First-principles data

compound & space group & method & theoretical bandgap energy [eV] \\
\hline
Pb₂ZrTiO₆ & No. 107 & r2SCAN0 & 4.42 \\